Computed values

Crystal & System & Functional & Remark & ²⁷Al isotropic hyperfine coupling constant [MHz] & ²⁷Al anisotropic hyperfine constant b (A∥ = a + 2b) [MHz] \\
\hline
AlN & B dopant on an Al site adjacent to a N vacancy (B$_{\mathrm{Al}}$–V$_{\mathrm{N}}$), charge +2, spin 1/2, about Cs symmetry, nucleus: Al with 3 N at 1.84 to 1.85 Å, with the most spin, mean of 2 alike & PBEsol on HSE06 geometries & the isotropic part lacks core polarization & 108 & 15.8 \\